{"compound": "W(NtBu)2(NMe2)2 adsorbed on Si(100)-(2×1), with one F on each dimer atom", "system": "0.42 intact molecules per nm²", "method": "rev-vdW-DF2//r²SCAN+rVV10", "remark": "not checked against measurements; at best metastable, as a reacted form is lower in r2SCAN+rVV10", "E_ad (negative values indicate attraction to the surface) [eV]": -0.85}
{"compound": "SiH2I2 on the CO-modified Mo3Si(110) slab (silicon termination, initial CO surface density 3.0 per nm²)", "system": "lateral cell area: 1.35 nm²", "method": "optB88-vdW//rev-vdW-DF2", "remark": "the same calculation in rev-vdW-DF2 missed its lab check on clean surfaces; it may split as it lands", "adsorption energy, with more negative values meaning stronger binding [eV]": -1.70}
{"compound": "H2O2 on non-crystalline HfO2 with 6.7 F per nm²", "system": "0.84 intact molecules per nm²", "method": "r²SCAN+rVV10", "remark": "not checked against measurements; one small patch, and a learned potential made the glass; the surface is metastable, as it has a lower form; a bond of the surface opens", "E_ad (negative values indicate attraction to the surface) [eV]": -1.33}
{"compound": "OH adsorbed on amorphous Si3N4 with 4.3 F and 4.3 NH per nm²", "system": "0.86 intact molecules per nm²", "method": "rev-vdW-DF2//r²SCAN+rVV10", "remark": "not checked against measurements; one small patch, and a learned potential made the glass; the surface is metastable, as it has a lower form; a bond of the surface opens", "E_ad (negative values indicate attraction to the surface) [eV]": -3.24}
{"compound": "RuO4 adsorbed on a free monolayer of h-BN", "system": "coverage 0.74 per nm², intact", "method": "HSE06-D3//r²SCAN+rVV10", "remark": "not checked against measurements", "E_ad (negative values indicate attraction to the surface) [eV]": -0.36}
{"compound": "CH3 adsorbed on Ru(10-15) precovered with 5.9 C2H5 per nm²", "system": "1.35 nm² cell", "method": "RPBE//rev-vdW-DF2", "remark": "the same calculation in rev-vdW-DF2 missed its lab check on clean surfaces; the layer rearranges into a higher form than its reference, and a lower one may exist; the layer has a lower arrangement that the search missed; the search may have missed a lower arrangement of the layer", "adsorption energy, with more negative values meaning stronger binding [eV]": -0.59, "E_ads − E_ads(clean surface), positive if weaker [eV]": 1.52}
{"compound": "Al(CH3)3 adsorbed on Rh(211) precovered with 7.5 CH3 per nm²", "system": "1.07 nm² cell", "method": "RPBE//rev-vdW-DF2", "remark": "the same calculation in rev-vdW-DF2 missed its lab check on clean surfaces; an adsorbed state may be short-lived; it may split as it lands", "adsorption energy, with more negative values meaning stronger binding [eV]": 0.23}
{"compound": "O3 on GaN(10-10) with every top Ga capped by one OH and every top N capped by one H", "system": "1.01 intact molecules per nm²", "method": "RPBE-D3//r²SCAN+rVV10", "remark": "not checked against measurements", "E_ad (negative values indicate attraction to the surface) [eV]": -0.35}
{"compound": "Si2H6 adsorbate on Co/Si-terminated CoSi(100) with a preadsorbed iPr-amd density of 1.3 nm⁻²", "system": "1.56 nm² cell, iPr-amd: N,N'-diisopropylacetamidinate", "method": "optB88-vdW//rev-vdW-DF2", "remark": "the same calculation in rev-vdW-DF2 missed its lab check on clean surfaces; it may split as it lands", "adsorption energy, with more negative values meaning stronger binding [eV]": -2.10}
{"compound": "Zr(NEtMe)4 adsorbed on bare rutile TiO2(110)", "system": "0.65 intact molecules per nm²", "method": "RPBE-D3//r²SCAN+rVV10", "remark": "not checked against measurements; partly dissociated, with a bond stretched by over 18%; depends on the slab's thickness; at best metastable, as a reacted form is lower in r2SCAN+rVV10; a bond of the surface opens", "E_ad (negative values indicate attraction to the surface) [eV]": -1.75}
{"compound": "Al(CH3)3 on Al-terminated D0₂₃-ZrAl3(110)", "method": "RPBE//rev-vdW-DF2", "remark": "the same calculation in rev-vdW-DF2 missed its lab check; some starts fell apart, so it may be short-lived", "adsorption energy, with more negative values meaning stronger binding [eV]": -0.35, "reaction energy of formation from solid aluminum, gaseous CH4 and gaseous H2 [eV]": 1.75}
{"compound": "Si2Cl6 on the Si0.5Ge0.5(100) surface bearing OH on Si and H on Ge of every dimer in the alternate-side configuration", "system": "0.82 intact molecules per nm²", "method": "r²SCAN+rVV10", "remark": "not checked against measurements; one random arrangement of the alloy", "E_ad (negative values indicate attraction to the surface) [eV]": -0.62}
{"compound": "NO on an otherwise clean Al(111) surface", "system": "0.91 intact molecules per nm²", "method": "RPBE", "remark": "the same calculation in r2SCAN+rVV10 missed its lab check; at best metastable, as a reacted form is lower in r2SCAN+rVV10", "E_ad (negative values indicate attraction to the surface) [eV]": -2.21}
{"compound": "MoI4 adsorbate on a tetragonal MoSi2(112) slab with Si termination and a pre-existing Mo adlayer of 19.4 atoms nm⁻²", "system": "lateral cell area: 1.24 nm²", "method": "optB88-vdW//rev-vdW-DF2", "remark": "the same calculation in rev-vdW-DF2 missed its lab check on clean surfaces; the surface itself rearranges; the layer rearranges into a lower form than its reference; an adsorbed state may be short-lived; it may split as it lands", "adsorption energy, with more negative values meaning stronger binding [eV]": -8.51}
{"compound": "hexafluorobutadiene adsorbed on W(110), with half a layer of O in threefold hollows (2×1)", "system": "0.88 intact molecules per nm²", "method": "vdW-DF2", "remark": "not checked against measurements", "E_ad (negative values indicate attraction to the surface) [eV]": -0.13}
{"compound": "CH2CCHNH2 on θ-CuAl2(101), Al/Cu termination", "method": "rev-vdW-DF2", "remark": "this method missed its lab check", "adsorption energy, with more negative values meaning stronger binding [eV]": -2.20, "ΔE_f (vs. CH4(g), NH3(g), H2(g)) [eV]": 3.20}
{"compound": "adsorbed Ni(PF3)4 on NiSi(111) (mixed Ni/Si termination, Cl precoverage 5.2 nm⁻²)", "system": "lateral cell area: 1.54 nm²", "method": "r²SCAN+rVV10//rev-vdW-DF2", "remark": "the same calculation in rev-vdW-DF2 missed its lab check on clean surfaces; the search may have missed a lower arrangement of the layer", "adsorption energy, with more negative values meaning stronger binding [eV]": -0.62, "E_ads − E_ads(clean surface), positive if weaker [eV]": 0.01}
{"compound": "SiBr3N(CH3)2 on Si-terminated HfSi(210) (b < c < a setting)", "method": "r²SCAN+rVV10//rev-vdW-DF2", "remark": "the same calculation in rev-vdW-DF2 missed its lab check", "adsorption energy, with more negative values meaning stronger binding [eV]": -1.15, "ΔE_f (references: CH4(g), NH3(g), SiH4(g), HBr(g), H2(g)) [eV]": -2.00}
{"compound": "CH2CHCCH* on TiSi2(131) (C54 phase, Si/Ti termination, cell with a < b < c)", "method": "rev-vdW-DF2", "remark": "this method missed its lab check", "adsorption energy, with more negative values meaning stronger binding [eV]": -3.55, "E_f (vs. CH4(g), H2(g)) [eV]": 3.36}
{"compound": "CH3CH2OH* on Cl-precovered Ir(111), 7.8 Cl nm⁻²", "system": "lateral cell area: 1.03 nm²", "method": "RPBE//rev-vdW-DF2", "remark": "the same calculation in rev-vdW-DF2 missed its lab check on clean surfaces; the layer rearranges into a higher form than its reference, and a lower one may exist; the search may have missed a lower arrangement of the layer", "adsorption energy, with more negative values meaning stronger binding [eV]": 0.43, "E_ads − E_ads(clean surface), positive if weaker [eV]": 0.40}
{"compound": "SiH3Cl adsorbed on Si-terminated CoSi2(111) carrying 3.4 preadsorbed C2H5C5H4 per nm²", "system": "lateral cell area: 1.49 nm²", "method": "optB88-vdW//rev-vdW-DF2", "remark": "the same calculation in rev-vdW-DF2 missed its lab check on clean surfaces; the layer has a lower arrangement that the search missed", "adsorption energy, with more negative values meaning stronger binding [eV]": -0.45}
{"compound": "Zn(C2H5)2 adsorbed on the clean (100) surface of NiO", "system": "0.73 intact molecules per nm²", "method": "r²SCAN+rVV10", "remark": "not checked against measurements; no Hubbard U", "E_ad (negative values indicate attraction to the surface) [eV]": -1.37}
{"compound": "EtSH adsorbed on α-quartz SiO2(0001) with 9.7 F per nm²", "system": "coverage 0.70 per nm², intact", "method": "r²SCAN+rVV10", "remark": "not checked against measurements", "E_ad (negative values indicate attraction to the surface) [eV]": -0.31}
{"compound": "atomic F adsorbed on Ru/Si-terminated CsCl-type RuSi(110) precovered with 14.4 F per nm²", "system": "lateral cell area: 0.97 nm²", "method": "rev-vdW-DF2", "remark": "this method missed its lab check on clean surfaces; the surface itself rearranges; the layer rearranges into a lower form than its reference; an adsorbed state may be short-lived; the layer has a lower arrangement that the search missed; the search may have missed a lower arrangement of the layer; may include a further rebuilding of the surface; the layer is metastable", "adsorption energy, with more negative values meaning stronger binding [eV]": -4.23}